Q: What does HSE06 give for the point defect Cu(i) in alpha-gallia (charge +1) (remark: rough, as an atom is too loosely held to be harmonic)?
A: The Cu–O stretching force constant for the 6 nearest O neighbors is 3.3 eV/Å² and the Cu–Ga stretching force constant for the 2 nearest Ga neighbors is 7.8 eV/Å².